| Compound | Space group | System | Theory | Remark | Result |
|---|---|---|---|---|---|
| BiCuO2 | No. 11 | Cl_O, on the 2e position, fractional coordinates 0.8, 0.25, 0.92 | HSE06 hybrid DFT | - | (+/-) CTL above the VBM 1.44 eV; (+/-) CTL below the CBM 0.39 eV |
| V3Mo3Sb2 | No. 155 | (10-11) facet, terminated by V over VMoSb | r2SCAN meta-GGA | - | work function 3.57 eV |
| BaSbO2Cl | No. 63 | O_Cl | r2SCAN with HSE06 band edges | further charges may be stable | (+/-) CTL above the VBM 1.68 eV; (+/-) CTL below the CBM 2.30 eV |
| Rb2HgO2 | No. 139 | (001) facet, terminated by Rb over O, from the bulk band edges | r2SCAN meta-GGA | - | EA 0.39 eV |
| La3MoO6 | R-3 | (21-34) surface, ending in LaO over LaO and O | r2SCAN+U | - | local magnetic moment of the topmost Mo atoms 1.61 μ_B |
| perovskite lanthanum lutetium oxide | - | (001) facet, terminated by 2 O over O | r2SCAN meta-GGA | - | energy separation of unfilled surface states below the conduction-band bottom 1.20 eV; directionally averaged tensile surface stress 1.3 N/m |
| Cu2ZnSiTe3S | Cm | Mg on Cu's site, in the growth that favours it most | r2SCAN with HSE06 band edges | - | formation energy for E_F in the middle of the band gap 1.32 eV |
| InAl3P4 | P-43m | Al migration by the interstitial mechanism, charge: 3, path: the easiest | HSE06 on a learned potential's paths | - | barrier height for migration 1.73 eV |
| BaCaFeF7 | No. 13 | (010) facet, terminated by half a plane of F over 2 F, from the bulk band edges | r2SCAN+U | - | EA 4.75 eV |
| CuHg2GaS4 | No. 82 | H_i | r2SCAN with HSE06 band edges | - | (+/0) CTL above the VBM 0.97 eV; (+/0) CTL below the CBM 0.00 eV |
| Se2S | No. 5 | O_S | r2SCAN+rVV10 with HSE06 band edges | - | number of unpaired electrons (q = 0) 0.00; number of unpaired electrons (q = -1) 1; number of unpaired electrons (q = -2) 0.00 |
| La3Ni4Al2 | No. 12 | (010) facet, terminated by La3Ni4Al2 over La3Ni4Al2 | r2SCAN meta-GGA | - | work function 3.22 eV |